Calculated properties

Compound, Space group, Method, Remark, Magnetic moment [μB per atom]
Se5 V1, Cmcm, r²SCAN+rVV10, -, 0.00
KC4H4O5N2SF·H2O, P-1, HSE06+D3, -, 0.00
SbSe2, C2/m, r²SCAN+rVV10, -, 0.00
Cu4MnSe4, R-3m, r2SCAN, the magnetic order is undecided, 0.49